According to r2SCAN on r2SCAN+rVV10 geometries, a free-standing (-111) film of 6 cation layers cut from monoclinic (P21/c) HfO2 (with 2 H2O taken up on each face, doped with 2 N for O and 1 O vacancy per 44 Å² cell, dopants in the middle layers) (remark: not checked against measurements) has a solution energy with NH3 consumed and H2O released of 3.308 eV per N.
According to LDA on r2SCAN+rVV10 geometries, a polar o-phase (Pca21) ZrO2 (001) film with 6 layers of metal ions and vacuum on both sides (polar axis c, 1×2 cell, with 2 × (OH⁻ added on the positive face and H⁺ added on the negative face), doped with 1 N for O and 1 F for O per 53 Å² cell, dopants in the outermost cation layer at the polarization's negative face) (remark: not checked against measurements) has a N incorporation energy from HF and NH3 with H2O formed of 0.133 eV per N.
According to one-shot HSE06 on r2SCAN+rVV10 orbitals and geometries, a polar o-phase (Pca21) Hf0.5Zr0.5O2 (100) film with 6 layers of metal ions and vacuum on both sides (polar axis c, Hf and Zr in alternate planes, 1×2 cell, bare, doped with 1 N for O and 1 F for O per 51 Å² cell, dopants in the second cation layer at the face with the lower vacuum level before doping) (remark: not checked against measurements; the doped film is only metastable) has a N incorporation energy from HF and NH3 with H2O formed of 1.776 eV per N.